Calculated properties

cubic indium(III) arsenide in F-43m, F-for-As substitution, neutral, F relaxed off-center, resembling a vacancy-interstitial pair | HSE06 hybrid DFT | F–In distance for the 2 nearest In atoms among the neighbors of F and of its initial site: 2.24 angstrom | d(F–In) for the 3rd–4th closest In atoms among the neighbours of F and of its original site: 3.20 angstrom
ZB indium(III) phosphide, F-for-P substitution, q = +2, with off-site relaxation of the fluorine atom | HSE06 hybrid DFT | F–In distance for the 2 nearest In atoms among the neighbors of F and of its initial site: 2.26 angstrom | d(F–In) for the 3rd–4th closest In atoms among the neighbours of F and of its original site: 3.52 angstrom